First-principles data

Q: What does optB88-vdW on rev-vdW-DF2 geometries give for an ordered monolayer of the thiol C12H10S (R-SH → RS* + H*, R = biphenyl-4-yl, H* on a surface anion) on bare rutile TiO2(110) (2.61 molecules per nm², 1 per cell) (remark: this kind of calculation missed its lab check; sensitive to the slab's thickness; such changes were mostly too negative)?
A: The ΔΦ (vacuum level shift, no band bending) is -0.58 eV.

Task: estimate the optB88-vdW on rev-vdW-DF2 geometries result for an ordered monolayer of the thiol C11H25NS (R-SH → RS* + ½ H2, R = 11-aminoundecyl) on unmodified aluminum (111) (4.84 molecules per nm², 1 per cell) (remark: this kind of calculation missed its lab check; such changes were mostly too negative; noisy by about 0.05 eV; a thicker slab binds a little more weakly).
Answer: coating-induced work function change -1.25 eV

Task: estimate the rev-vdW-DF2 result for an ordered monolayer of the phosphonic acid C6H7O3P (R-PO(OH)2 → RPO3H* + H*, R = phenyl, H* on a surface anion) on adsorbate-free RuO2(110) (3.4 molecules per nm², 2 per cell) (remark: this kind of calculation missed its lab check; r2SCAN+rVV10's magnetism here may be an artefact; such changes were mostly too negative; without spin, though the layer may be magnetic).
Answer: coating-induced work function change -0.74 eV

Q: What does BEEF-vdW on rev-vdW-DF2 geometries give for an ordered monolayer of the amine C6H7N (R-NH2 → RNH2*, R = phenyl) on unmodified iridium (111) (5.24 molecules per nm², 2 per cell) (remark: this kind of calculation missed its lab check; such changes were mostly too negative; not every molecule is bonded to the surface)?
A: The coating-induced work function change is -2.12 eV.

Q: What does r2SCAN+rVV10 on rev-vdW-DF2 geometries give for an ordered monolayer of the thiol C6HF5S (R-SH → RS* + H*, R = pentafluorophenyl, H* on a surface anion) on bare GaN(10-10) (4.06 molecules per nm², 2 per cell) (remark: this kind of calculation missed its lab check; such changes were mostly too negative)?
A: The ΔΦ (vacuum level shift, no band bending) is 0.89 eV.

Q: What does r2SCAN+rVV10 on rev-vdW-DF2 geometries give for an ordered monolayer of the phosphonic acid C12H24F3O3P (R-PO(OH)2 → RPO3H* + ½ H2, R = 12,12,12-trifluorododecyl) on unmodified platinum (111) (5 molecules per nm², 1 per cell) (remark: this kind of calculation missed its lab check; such changes were mostly too negative; includes a rearrangement of the surface)?
A: The coating-induced work function change is -0.39 eV.

Q: What does r2SCAN+rVV10 on rev-vdW-DF2 geometries give for an ordered monolayer of the amine C10H6F17N (R-NH2 → RNH2*, R = 1H,1H,2H,2H-perfluorodecyl) on unmodified silver (111) (3.47 molecules per nm², 1 per cell) (remark: this kind of calculation missed its lab check; such changes were mostly too negative)?
A: The coating-induced work function change is -1.18 eV.

Task: estimate the BEEF-vdW on rev-vdW-DF2 geometries result for an ordered monolayer of the phosphonic acid C12H27O3P (R-PO(OH)2 → RPO3H* + H*, R = dodecyl, H* on a surface anion) on bare tetragonal SrTiO3(001), SrO-ended (3.3 molecules per nm², 1 per cell) (remark: this kind of calculation missed its lab check; such changes were mostly too negative; protons moved, so the layer isn't quite the equation's product; includes a rearrangement of the surface).
Answer: ΔΦ (vacuum level shift, no band bending) 1.69 eV

Task: estimate the optB88-vdW on rev-vdW-DF2 geometries result for an ordered monolayer of the aminosilane C14H16F17NSi (O-H* + R-SiMe2(NMe2) → O-SiMe2R* + HNMe2, R = 1H,1H,2H,2H-perfluorodecyl) on hydroxylated wurtzite ZnO(0001), with 5.6 bridging OH per nm² (2.22 molecules per nm², 2 per cell) (remark: this kind of calculation missed its lab check; the polar slab has an unscreened field; such changes were mostly too negative).
Answer: ΔΦ (vacuum level shift, no band bending) 1.30 eV

Task: estimate the optB88-vdW on rev-vdW-DF2 geometries result for an ordered monolayer of the amine C6H7N (R-NH2 → RNH2*, R = phenyl) on clean tetragonal W2N(001) with the β-Mo2N structure (3.64 molecules per nm², 2 per cell) (remark: this kind of calculation missed its lab check; such changes were mostly too negative; noisy by about 0.05 eV; a ring has leant over, and binds through its carbons).
Answer: coating-induced work function change -1.95 eV

Task: estimate the rev-vdW-DF2 result for an ordered monolayer of the carboxylic acid C12H24O3 (R-COOH → RCOO* + ½ H2, R = 11-hydroxyundecyl) on adsorbate-free RuAl(110) (3.19 molecules per nm², 2 per cell) (remark: this kind of calculation missed its lab check; r2SCAN+rVV10's magnetism here may be an artefact; such changes were mostly too negative).
Answer: coating-induced work function change -1.10 eV

Q: What does rev-vdW-DF2 give for an ordered monolayer of the phosphonic acid C12H27O3P (R-PO(OH)2 → RPO3H* + H*, R = dodecyl, H* on a surface anion) on adsorbate-free AlN(10-10) (2.59 molecules per nm², 2 per cell) (remark: this kind of calculation missed its lab check; such changes were mostly too negative; protons moved, so the layer isn't quite the equation's product)?
A: The ΔΦ (vacuum level shift, no band bending) is 1.11 eV.

Task: estimate the rev-vdW-DF2 result for an ordered monolayer of the alcohol C4H10O (R-OH → RO* + ½ H2, R = butyl) on unmodified rhodium (111) (5.36 molecules per nm², 1 per cell) (remark: this kind of calculation missed its lab check; such changes were mostly too negative).
Answer: coating-induced work function change -1.64 eV

Q: What does optB88-vdW on rev-vdW-DF2 geometries give for an ordered monolayer of the amine C18H39N (R-NH2 → RNH2*, R = octadecyl) on clean rutile SnO2(110) slab (3.11 molecules per nm², 2 per cell) (remark: this kind of calculation missed its lab check; sensitive to the slab's thickness; such changes were mostly too negative)?
A: The ΔΦ (vacuum level shift, no band bending) is -2.42 eV.

Task: estimate the BEEF-vdW on rev-vdW-DF2 geometries result for an ordered monolayer of the phosphonic acid C6H7O3P (R-PO(OH)2 → RPO3H* + ½ H2, R = phenyl) on unmodified copper (110) (3.72 molecules per nm², 1 per cell) (remark: this kind of calculation missed its lab check; such changes were mostly too negative; a thicker slab binds a little more weakly).
Answer: coating-induced work function change -0.91 eV

Task: estimate the optB88-vdW on rev-vdW-DF2 geometries result for an ordered monolayer of the carboxylic acid C12H22O2 (R-COOH → RCOO* + H*, R = undec-10-enyl, H* on a surface anion) on bare monoclinic WO3(001) (1.84 molecules per nm², 1 per cell) (remark: this kind of calculation missed its lab check; such changes were mostly too negative; protons moved, so the layer isn't quite the equation's product).
Answer: ΔΦ (vacuum level shift, no band bending) -1.26 eV

Task: estimate the BEEF-vdW on rev-vdW-DF2 geometries result for an ordered monolayer of the phosphonic acid C8H19O3P (R-PO(OH)2 → RPO3H* + ½ H2, R = octyl) on bare WC(0001), ending in W (3.42 molecules per nm², 1 per cell) (remark: this kind of calculation missed its lab check; such changes were mostly too negative).
Answer: coating-induced work function change -2.44 eV

Q: What does r2SCAN+rVV10 on rev-vdW-DF2 geometries give for an ordered monolayer of the sulfonic acid C6H6O3S (R-SO3H → RSO3* + H*, R = phenyl, H* on a surface anion) on bare m-ZrO2(-111) surface (2.25 molecules per nm², 1 per cell) (remark: this kind of calculation missed its lab check; such changes were mostly too negative)?
A: The ΔΦ (vacuum level shift, no band bending) is -0.09 eV.

Task: estimate the optB88-vdW on rev-vdW-DF2 geometries result for an ordered monolayer of the carboxylic acid C9H18O2 (R-COOH → RCOO* + ½ H2, R = octyl) on adsorbate-free ZrN(100) (4.77 molecules per nm², 1 per cell) (remark: this kind of calculation missed its lab check; such changes were mostly too negative; noisy by about 0.05 eV).
Answer: coating-induced work function change 0.20 eV

Task: estimate the optB88-vdW on rev-vdW-DF2 geometries result for an ordered monolayer of the silanetriol C10H7F17O3Si (O-H* + R-Si(OH)3 → O-Si(OH)2R* + H2O, R = 1H,1H,2H,2H-perfluorodecyl) on hexagonal 4H-SiC(0001) with one OH per top-layer Si (2.44 molecules per nm², 1 per cell) (remark: this kind of calculation missed its lab check; on the hexagonally stacked one of this polytype's two terraces; such changes were mostly too negative; the silanes aren't cross-linked; the uncoated slab has two close forms, which differ in work function).
Answer: ΔΦ (vacuum level shift, no band bending) 0.29 eV

Task: estimate the rev-vdW-DF2 result for an ordered monolayer of the silanetriol C11H27NO3Si (O-H* + R-Si(OH)3 → O-Si(OH)2R* + H2O, R = 11-aminoundecyl) on β-Si3N4(0001) with 6.0 OH and 6.0 NH per nm² (4 molecules per nm², 2 per cell) (remark: this kind of calculation missed its lab check; such changes were mostly too negative; the silanes aren't cross-linked).
Answer: ΔΦ (vacuum level shift, no band bending) -1.24 eV

Q: What does optB88-vdW on rev-vdW-DF2 geometries give for an ordered monolayer of the alkene C12H7F17 (Ge-H* + R-CH=CH2 → Ge-CH2CH2R*, R = 1H,1H,2H,2H-perfluorodecyl) on (111) face of Ge with one Ge–H bond per top-layer atom (3.61 molecules per nm², 2 per cell) (remark: this kind of calculation missed its lab check; such changes were mostly too negative)?
A: The ΔΦ (vacuum level shift, no band bending) is 0.98 eV.

Q: What does BEEF-vdW on rev-vdW-DF2 geometries give for an ordered monolayer of the thiol C6HF5S (R-SH → RS* + ½ H2, R = pentafluorophenyl) on unmodified tantalum (110) (3.26 molecules per nm², 2 per cell) (remark: this kind of calculation missed its lab check; such changes were mostly too negative; a ring has leant over, and binds through its carbons)?
A: The coating-induced work function change is 0.63 eV.

Q: What does r2SCAN+rVV10 on rev-vdW-DF2 geometries give for an ordered monolayer of the phosphonic acid C18H39O3P (R-PO(OH)2 → RPO3* + H2, R = octadecyl) on unmodified gold (111) (3.92 molecules per nm², 2 per cell) (remark: this kind of calculation missed its lab check; such changes were mostly too negative; without the herringbone reconstruction)?
A: The coating-induced work function change is 0.27 eV.